First-principles data

monoclinic Zr4AsSe2S3 [No. 12] was studied in LDA (remark: doubtful: it includes the strain energy of another functional's geometry), where its Zr4AsSe5–Zr4AsS5 mixing energy (C2/m endmembers as reference) equals -15.45 meV/atom.